{"formula": "bare Co(0001)", "case": "surface Co atom (bonded to 9 Co, and to Cl and Ta of the adsorbate; 0.1 Å above the adsorbate-free surface's top heavy atom) beside the adsorbed product of the step TaCl5 → TaCl4* + Cl*, coverage 1.19 per nm²", "xc": "r2SCAN+rVV10", "remark": "the product may have lower forms", "shortest Co-Co bond distance [Å]": 2.43, "longest Co–Co bond [Å]": 2.50, "length of the Co-Cl bond to the adsorbed species [Å]": 2.53, "length of the Co-Ta bond to the adsorbed species [Å]": 3.08}